Simulation summary

PBE+D3 predicts that the ordered Mg$_{0.5}$Zn$_{0.5}$Se(11$\bar{2}$0) surface (R3m) (6.2 Å thick film) has a surface energy per unit area of 0.66 J/m^2.

r2SCAN+rVV10 predicts that a sheet of BiNbS2Se2 (Pm) (3 layers) (remark: doubtful) has an electron affinity χ of 5.39 eV.